Computed values

1. Ru(0001)-(2×2)-O (0.25 ML, hcp sites), reaction Ru(EtCp)2 → C14H17Ru* + H* (by C-H scission, with the H going to the surface's O; Ru(EtCp)2 = bis(ethylcyclopentadienyl)ruthenium) at a full inhibitor layer of aniline (bound by aniline → C6H6N* + ½ H2; 4.0 per nm²), less one molecule per cell,, 1.76 nm² cell: rev-vdW-DF2//r2SCAN+rVV10 (remark: not checked against measurements) reaction energy from the separated reactants to the adsorbed products 0.27 eV
2. a-SiO₂ (4.1 OH/nm²), reaction O-[C10H23Si]* + Ru(EtCp)2 → O-Ru(EtCp)* + [C10H23Si]EtCp (Ru(EtCp)2 = bis(ethylcyclopentadienyl)ruthenium) at a full inhibitor layer of (dimethylamino)dimethyl(octyl)silane (bound by SiMe2(nOct)(NMe2) + H* → SiC10H23* + C2H7N; 2.8 per nm²), less one molecule per cell,, 1.45 nm² cell: ωB97M-V//r2SCAN+rVV10 (remark: not checked against measurements; from a constrained structure, not a true saddle; one patch of a glass that a learned potential made; the reference layer relaxed to a lower form; the slab has a lower form) TS energy relative to separated reactants 4.66 eV, energy barrier with respect to the adsorbed state 5.64 eV
3. clean Cu(111), reaction Ru(tmm)(CO)3 → Ru(tmm)(CO)2* + CO* (Ru(tmm)(CO)3 = tricarbonyl(trimethylenemethane)ruthenium) at a full inhibitor layer of hexafluoroacetylacetone (enol) (bound by Hhfac → C5HO2F6* + ½ H2; 2.7 per nm²), 1.48 nm² cell, gas at 10 Pa: transition-state theory on rev-vdW-DF2//r2SCAN+rVV10 (remark: not checked against measurements; a higher saddle may lie on the way; a product has no bond to the surface, and might desorb; from a constrained structure, not a true saddle; the inhibitors move aside, over an unknown barrier; with estimated vibrations) decadic logarithm of the reverse reaction rate constant, k in s⁻¹, at 250 °C 1.7
4. a-HfO₂ (6.7 OH/nm²), HfCl4 adsorbed on a full inhibitor layer of dichlorodimethylsilane (bound by SiMe2Cl2 + H* → SiC2H6Cl* + HCl; 3.3 per nm²), less one molecule per cell,, 1.19 nm² cell: optB88-vdW//r2SCAN+rVV10 (remark: not checked against measurements; one patch of a glass that a learned potential made) molecular adsorption energy (negative if bound) -1.10 eV
5. pristine TiN(100), reaction 2 PC4H10O3* → PC4H10O2* + PC4H9O3* + HO* at a full inhibitor layer of butylphosphonic acid (bound by BuPO3H2 → PC4H10O3* + ½ H2; 5.6 per nm²), 1.78 nm² cell: r2SCAN+rVV10 QTAIM charge of the reacting Ti atom at the transition state 1.97 e, QTAIM charge of the reacting P atom at the transition state 2.38 e, QTAIM charge of the reacting O atom at the transition state -1.13 e
6. bare W(110), tris(dimethylamino)silane adsorbed on a full inhibitor layer of butanethiol (bound by BuSH → C4H9S* + ½ H2; 6.1 per nm²), 1.48 nm² cell: r2SCAN+rVV10 (remark: not checked against measurements) molecular adsorption energy (negative if bound) -0.45 eV